amorphous In-Ga oxide (In:Ga = 1:2), O atom (bonded to 1 In and 2 Ga; 1.94 Å from the defect) at interstitial H (charge -1; as a hydroxyl; nearest metals Ga at 2.3 Å, In at 2.5 Å, In at 2.5 Å, In at 2.8 Å and Ga at 3.1 Å) by DFT-r2SCAN (remark: such values missed their lab check; a learned potential made the glass; metals trap two of the electrons, and in HSE06 such forms are almost never as stable as charge +1; includes a lasting rearrangement of the glass) → NQCC C_Q for ¹⁷O 4.48 MHz, quadrupolar asymmetry parameter η_Q 0.80
amorphous multicomponent oxide with In, Ga and Zn cations in a mole ratio of 1:4:1, O atom (bonded to 2 Ga and 1 Zn; 3.11 Å from the defect) at interstitial H (charge -1; as a hydroxyl; nearest metals Ga at 2.4 Å, Ga at 2.7 Å, In at 2.8 Å, In at 3.0 Å and Ga at 3.1 Å) by HSE06 on r2SCAN geometries (remark: such values missed their lab check; a learned potential made the glass; metals trap two of the electrons, and in HSE06 such forms are almost never as stable as charge +1) → NQCC C_Q for ¹⁷O 5.03 MHz
amorphous Ga-Zn oxide (Ga:Zn = 1:2), O atom (bonded to 1 Ga and 2 Zn; 3.93 Å from the defect) at interstitial H (charge +1; as a hydroxyl; nearest metals Ga at 2.4 Å, Zn at 2.5 Å, Zn at 2.5 Å, Zn at 2.7 Å and Zn at 2.7 Å) by LAK on r2SCAN geometries (remark: such values missed their lab check; a learned potential made the glass; includes a lasting rearrangement of the glass) → NQCC C_Q for ¹⁷O 5.01 MHz
amorphous multicomponent oxide with In, Ga and Zn cations in a mole ratio of 1:3:2, O atom (bonded to 1 In, 2 Ga and 1 Zn; to 1 In and 2 Ga without the defect; 3.09 Å from the defect) at an O vacancy with one H 2.2 Å away (charge -1; as H on metal; the missing O was bonded to 3 Ga; the metals nearest to the vacant site are Ga at 1.6 Å, Ga at 1.6 Å, Ga at 2.5 Å, Ga at 3.2 Å and Ga at 3.3 Å) by LAK on r2SCAN geometries (remark: such values missed their lab check; a learned potential made the glass; metals trap two of the electrons, and in HSE06 such forms are almost never as stable as charge +1) → NQCC C_Q for ¹⁷O 3.55 MHz
a-In-Zn-O (cation ratio In:Zn = 1:3), O atom (bonded to 1 In and 3 Zn; 3.28 Å from the defect) (the higher in coupling of 2 such) at an O vacancy with one H 3.7 Å away (charge -1; as H on metal; the missing O was bonded to 4 Zn; the metals nearest to the vacant site are Zn at 1.3 Å, Zn at 1.7 Å, Zn at 1.7 Å, Zn at 2.8 Å and In at 3.3 Å) by DFT-r2SCAN (remark: such values missed their lab check; a learned potential made the glass; it may ionize in a larger cell; metals trap two of the electrons, and in HSE06 such forms are almost never as stable as charge +1; includes a lasting rearrangement of the glass) → NQCC C_Q for ¹⁷O -2.62 MHz, quadrupolar asymmetry parameter η_Q 0.66
a-In-Zn-O (cation ratio In:Zn = 1:5), O atom (bonded to 4 Zn at 1.88 to 2.02 Å) (the lower in coupling of 2 such), defect-free, quenched sample 6 by r2SCAN with semicore states (remark: such values missed their lab check; a learned potential made the glass; the sign means little, as η is near 1) → NQCC C_Q for ¹⁷O -2.19 MHz
amorphous In-Ga-Zn oxide (In:Ga:Zn = 1:1:2), O atom (bonded to 2 In and 2 Zn; 3.69 Å from the defect) at interstitial H (charge -1; as H on metal; nearest metals Ga at 1.7 Å, Zn at 1.8 Å, Zn at 2.3 Å, Ga at 2.4 Å and Ga at 3.5 Å) by HSE06 on r2SCAN geometries (remark: such values missed their lab check; a learned potential made the glass; usually not the lowest form at this charge) → NQCC C_Q for ¹⁷O 1.97 MHz
amorphous In-Ga oxide (In:Ga = 1:1), O atom (bonded to 2 In and 1 Ga; 3.95 Å from the defect) at interstitial H (charge -1; as H on metal; nearest metals Ga at 1.5 Å, In at 2.0 Å, In at 2.8 Å, Ga at 3.1 Å and In at 3.5 Å) by LAK on r2SCAN geometries (remark: such values missed their lab check; a learned potential made the glass; usually not the lowest form at this charge) → NQCC C_Q for ¹⁷O -4.31 MHz
a-In-Ga-O (cation ratio In:Ga = 1:5), O atom (bonded to 1 In and 2 Ga at 1.88 to 2.13 Å), defect-free, quenched sample 4 by LAK on r2SCAN geometries (remark: such values missed their lab check; a learned potential made the glass) → NQCC C_Q for ¹⁷O -4.01 MHz
a-In-Ga-O (cation ratio In:Ga = 2:1), O atom (bonded to 3 In at 2.03 to 2.11 Å), defect-free, quenched sample 4 by LAK on r2SCAN geometries (remark: such values missed their lab check; a learned potential made the glass) → NQCC C_Q for ¹⁷O 4.07 MHz
amorphous InGaZnO4 quenched at 3 K/ps, O atom (of a hydroxyl; neighbours Zn at 2.10 Å (which has 4 O), In at 2.17 Å (5 O), In at 2.65 Å (6 O); H at 0.974 Å; 0.97 Å from the defect) at interstitial H (charge +1; as a hydroxyl; nearest metals Ga at 2.4 Å, Zn at 2.5 Å, In at 2.6 Å, In at 3.1 Å and Zn at 3.1 Å) by HSE06 on r2SCAN geometries (remark: such values missed their lab check; a learned potential made the glass) → NQCC C_Q for ¹⁷O -5.60 MHz, quadrupolar asymmetry parameter η_Q 0.41
a-Ga2O3, O atom (bonded to 3 Ga at 1.81 to 2.19 Å), defect-free, quenched sample 6 by r2SCAN with semicore states (remark: such values missed their lab check; a learned potential made the glass) → NQCC C_Q for ¹⁷O 5.64 MHz